At the DFT-r2SCAN level, Ti9Sn4C6 (space group P-3m1) shows a volume of 13.9 Å³/atom. At the r2SCANh level, Zr2SnO5 (space group P2_1/c) shows a volume of 12.9 Å³/atom. At the r2SCAN+rVV10 level, the (110) surface of Tl2In2SiS6 (space group I4/mcm) shows a surface energy of 0.27 J/m2. At the r2SCAN+rVV10 level, an Ac2OsN3(100) slab (space group Immm) shows a work function of 3.06 eV. At the DFT-HSE06 level, Eu2Te4O11 (space group C2/c) shows a theoretical least direct gap of 2.61 eV. At the DFT-r2SCAN level, a HfTaSi(20-21) slab (space group P-62m) shows a surface energy of 2.36 J/m2. According to DFT-HSE06, Zn4Be2As3N9 (space group Cmc2_1) has a volume of 10.5 Å³/atom. According to DFT-r2SCAN, a Zr3NbP8(102) slab (space group Pm) has a surface energy of 1.14 J/m2. At the r2SCAN+rVV10 level, rhombohedral diantimony triselenide (space group R-3m) (remark: without spin-orbit coupling) shows a theoretical band gap of 0.15 eV. Measurements on Sb2Se3 (orthorhombic, Pnma) find a band gap of 1.2 eV. At the DFT-r2SCAN level, a neutral O vacancy in Ca3Sc8ThO16 (space group Pm) shows a change of the net moment by a vacancy of 1.47 μB. At the r2SCAN+rVV10 level, BaZrPb (space group I4/mmm) (spin-restricted) shows a volume of 33.4 Å³/atom. At the derived from HSE06, and from the study of a defect (r2SCAN, against HSE06's band edges) level, a Be-on-Al substitution in CsRbGaAlSe4 (space group C2) shows a distance of the dopant's acceptor level from the nearer band edge of 0.83 eV.